First-principles data

InBP2, film with its surfaces parallel to the (11-20) planes, around 7 Å in thickness, indices relative to the ordered structure's axes, outermost P exchanged for Sb | HSE06+D3(BJ) | ionization potential: 5.03 eV
L12 PdAu3 [Pm-3m], (111) surface, film thickness 4.7 Å | PET-OMAD-S (machine-learned potential) | γ_surf: 1.15 J/m²
ordered WSe1.5S0.5 [Cm], ultrathin sheet, 1 monolayer | HSE06@PBE | calculated electronic band gap: 2.13 eV
NaSnSb [P63mc] | rSCAN | volume: 32.0 Å^3/atom
LaLuO3 [P-3m1], neutral O vacancy (12-fold site), 30-atom cell, from the pure elements | GGA-PBEsol | defect formation energy: 6.31 eV
BiInSe3 [R3m] | PBE+D3(BJ) | volume: 26.6 Å^3/atom
cristobalite-like germanium(IV) selenide [I-42d], (110) surface, film thickness 12.2 Å | GGA-PBEsol | electron affinity χ: 4.65 eV
MnP-type nickel monogermanide, (100) surface, film thickness 8.1 Å | MACE-MPA-0 (machine-learned potential) | γ_surf: 1.57 J/m²
TiMo [Pm-3m], zirconium dopant on a titanium site, 1 out of 16 | TPSS | density of states N(E) averaged over approximately EF ± 0.4 eV: 1.506 states/eV per atom
TaWMo [Fmm2], (110) surface, film thickness 3.9 Å | RPBE | density of states N(E) averaged over approximately EF ± 0.2 eV: 1.209 states/eV per atom
BaCoNiAs2 [I-4m2], (100) surface, film thickness 8.1 Å | DFT-LDA (remark: doubtful: it includes the strain energy of another functional's geometry) | γ_surf: 0.89 J/m²
In2TaNbP4Br4, ultrathin sheet | GGA-PBEsol | calculated electronic band gap: 0.41 eV